Crystal  Space group  Method  Result
Ca<sub>2</sub>YIn<sub>9</sub>  P4/mmm, tetragonal  r2SCAN  Im ε<sub>inter</sub> at ħω = 0.5 eV 71; Im ε<sub>inter</sub> at ħω = 0.75 eV 67; Im ε<sub>inter</sub> at ħω = 1 eV 51; Im ε<sub>inter</sub> at ħω = 1.25 eV 50; Im ε<sub>inter</sub> at ħω = 1.5 eV 42; Im ε<sub>inter</sub> at ħω = 2 eV 17
Sr<sub>2</sub>NiPt<sub>3</sub>Si<sub>4</sub>  P-4m2, tetragonal  r2SCAN  Im ε<sub>inter</sub> at ħω = 0.5 eV 60; Im ε<sub>inter</sub> at ħω = 0.75 eV 50; Im ε<sub>inter</sub> at ħω = 1 eV 40; Im ε<sub>inter</sub> at ħω = 1.25 eV 27; Im ε<sub>inter</sub> at ħω = 1.5 eV 20; Im ε<sub>inter</sub> at ħω = 2 eV 12
Cu<sub>3</sub>Au  P6<sub>3</sub>/mmc, hexagonal  r2SCAN  Im ε<sub>inter</sub> at ħω = 0.5 eV 81; Im ε<sub>inter</sub> at ħω = 0.75 eV 22; Im ε<sub>inter</sub> at ħω = 1 eV 8.4; Im ε<sub>inter</sub> at ħω = 1.25 eV 5.1; Im ε<sub>inter</sub> at ħω = 1.5 eV 7.5; Im ε<sub>inter</sub> at ħω = 2 eV 12
Sc6Pd5Si  Cmmm  r2SCAN  Im ε<sub>inter</sub> at ħω = 0.5 eV 98; Im ε<sub>inter</sub> at ħω = 0.75 eV 40; Im ε<sub>inter</sub> at ħω = 1 eV 21; Im ε<sub>inter</sub> at ħω = 1.25 eV 12; Im ε<sub>inter</sub> at ħω = 1.5 eV 10; Im ε<sub>inter</sub> at ħω = 2 eV 7.1
La<sub>2</sub>Au<sub>4</sub>Ga<sub>3</sub>Bi  P-4m2, tetragonal  r2SCAN  Im ε<sub>inter</sub> at ħω = 3 eV 11; Im ε<sub>inter</sub> at ħω = 5 eV 7.4
Ba<sub>2</sub>Au<sub>3</sub>ZnGa<sub>4</sub>  P-4m2, tetragonal  r2SCAN  Im ε<sub>inter</sub> at ħω = 3 eV 7.1; Im ε<sub>inter</sub> at ħω = 5 eV 5.8
NbCoRuAl  F-43m  r2SCAN  Im ε<sub>inter</sub> at ħω = 0.5 eV 32; Im ε<sub>inter</sub> at ħω = 0.75 eV 25; Im ε<sub>inter</sub> at ħω = 1 eV 15; Im ε<sub>inter</sub> at ħω = 1.25 eV 15; Im ε<sub>inter</sub> at ħω = 1.5 eV 21; Im ε<sub>inter</sub> at ħω = 2 eV 15
AlCr<sub>4</sub>S<sub>8</sub>  F-43m, cubic  r2SCAN  Im ε<sub>inter</sub> at ħω = 3 eV 6.6; Im ε<sub>inter</sub> at ħω = 5 eV 6.8
Co2Ga  I4/mmm  r2SCAN  Im ε<sub>inter</sub> at ħω = 3 eV 9.4; Im ε<sub>inter</sub> at ħω = 5 eV 6.8
Zr5Pb3As  P63/mcm  r2SCAN  Im ε<sub>inter</sub> at ħω = 3 eV 15; Im ε<sub>inter</sub> at ħω = 5 eV 12
PdZn<sub>2</sub>Al  P6<sub>3</sub>/mmc, hexagonal  r2SCAN  Im ε<sub>inter</sub> at ħω = 0.5 eV 16; Im ε<sub>inter</sub> at ħω = 0.75 eV 18; Im ε<sub>inter</sub> at ħω = 1 eV 9.2; Im ε<sub>inter</sub> at ħω = 1.25 eV 8.8; Im ε<sub>inter</sub> at ħω = 1.5 eV 13; Im ε<sub>inter</sub> at ħω = 2 eV 14
YMg<sub>3</sub>Pt<sub>2</sub>  Pmc2<sub>1</sub>, orthorhombic  r2SCAN  Im ε<sub>inter</sub> at ħω = 0.5 eV 72; Im ε<sub>inter</sub> at ħω = 0.75 eV 44; Im ε<sub>inter</sub> at ħω = 1 eV 36; Im ε<sub>inter</sub> at ħω = 1.25 eV 29; Im ε<sub>inter</sub> at ħω = 1.5 eV 26; Im ε<sub>inter</sub> at ħω = 2 eV 18